Compound; System; Theory; Remark; E(+2/0) − E_V, with E_V of amorphous Al2O3 [eV]
O vacancy with extra H and F, near the a-Al2O3/a-SiO2 interface; in the amorphous Al2O3, 1.2 Å away from interface 1; TASK; "one site in one model; includes a wider rearrangement of the stack; the same calculation in HSE06 missed its lab check"; 1.43